Computed values

Q: What does r2SCAN molecular dynamics give for one impact of a neutral 25 eV Ne atom on reconstructed β-Si3N4(0001) surface, free of adsorbates (θ = 0°, aim point 0.1 Å from the topmost Si, impact parameter 0.10 Å to an Si 0.6 Å below the top and 1.66 Å to an N at the top, T = 0 K, depth positive below the host's top atom, negative above) (remark: one trajectory, not a mean)?
A: The increase in potential energy at t = 35.7 fs is 11.62 eV, the increase in potential energy at t = 45.1 fs is 13.84 eV, the increase in potential energy at t = 54.4 fs is 13.88 eV, the increase in potential energy at t = 94.8 fs is 8.77 eV and the increase in potential energy at t = 176.5 fs is 6.95 eV.

Q: What does PBEsol give for diffusion of the interstitial O along the Σ3 (112)[1-10] symmetric tilt grain boundary in fluorite CoSi2 (remark: not checked against measurements)?
A: The segregation energy referenced to the identical defect in bulk CoSi2 (negative values favor segregation) is -1.47 eV.

Q: What does HSE06 give for a Mn atom occupying a Zr lattice site in monoclinic ZrO2 [#14] (charge +1, spin 2, about C1 symmetry, nucleus: O with 1 Mn at 2.05 Å and 3 Zr at 2.16 to 2.48 Å, 2.05 Å from the atom with the most spin)?
A: The p-orbital spin population in the atom's PAW sphere is -0.016 electrons.

Q: What does r2SCAN give for a Mg atom occupying a Sn lattice site in tetragonal rutile SnO2 (q = -1, spin S = 1/2) (remark: sensitive to a small gap between the defect's levels)?
A: The on-site force constant of Mg along the softest direction is 6.7 eV/Å², the intermediate principal value of the onsite force-constant tensor Φ_ii of the magnesium atom is 8.4 eV/Å² and the Mg self-force constant along the stiffest principal axis is 11.3 eV/Å².

Q: What does r2SCAN-D4/SMD//B3LYP-D4 give for H3O⁺-assisted cleavage of the Sc–O bond by HF in water for the Sc(OH)2(H2O)-OSc(OH)2(H2O) cluster model of Sc2O3 (reactants plus 3 explicit H2O, preformed etchant complex conc. 1 M, incoming group attaches to the metal first) (remark: this method missed its lab check; includes the metal's uptake of water; the metal may hold too few waters; forms with a further bridge, which can be much lower, were left out)?
A: The Gibbs free energy of association of the separated reactants into the reactant complex at 25 °C is -156.7 kJ mol⁻¹, the free energy of the Sc–F bond-forming transition state TS1 relative to the isolated reactants at 25 °C is -135.1 kJ mol⁻¹, the Gibbs energy of the Sc–O cleavage transition state (TS2) at 25 °C measured from the reactants at infinite separation is -140.9 kJ mol⁻¹ and the ΔG_PC relative to isolated reactants (T = 25 °C) is -175.0 kJ mol⁻¹.

Task: estimate the ωB97X-D3(BJ) result for the gas-phase ligand exchange Rh(Me-amd)(CO)2 + Al(CH3)3 → Rh(CH3)(CO)2 + Al(Me-amd)(CH3)2 (Me-amd: N,N'-dimethylacetamidinate).
Answer: relative entropy ΔS of the singlet TS in step 1 of 2 at 298 K and 1 bar (separated reactants as zero) -206.5 J/(mol K) and zero-point vibrational energy (ZPVE) of the transition state relative to the separated reactants for singlet step 1 of 2 7.8 kJ mol⁻¹

Task: estimate the PBEsol ΔSCF on r2SCAN+rVV10 geometries result for a Si atom (in C2H6ClSi; bonded to 2 C and Cl, and to C of the surface) of reacted SiMe3Cl (split into C2H6ClSi (on C and Si) and CH3 (on Si)) on bare (11-20) face of 4H-SiC (θ = 0.93 nm⁻²) (remark: not checked against measurements; other products may be lower).
Answer: Si 2p3/2 core-electron binding energy shift (ΔCEBE) from the Si site with 3 C and one Cl as bonded neighbours in an isolated SiMe3Cl molecule 0.09 eV

Q: What does r2SCAN with a full core hole give for an O atom (neighbours Zn at 1.98 Å (which has 4 O), In at 2.15 Å (6 O), In at 2.40 Å (6 O), In at 2.40 Å (5 O)) in amorphous InGaZnO4 of low density (5.53 g/cm³) (defect-free, quenched sample 6, 1 eV broadening, energy scale calibrated to ZnO's measured peak) (remark: such values missed their lab check; a learned potential made the glass)?
A: The O K-edge absorption threshold (taken at a cross-section of 0.25 Mb) is 531.15 eV, the O K-edge XAS centroid (528–548 eV) is 538.16 eV, the O K-edge NEXAFS peak position (1st of 2) is 532.6 eV and the O K-edge XAS peak position (peak 2 of 2) is 538.5 eV.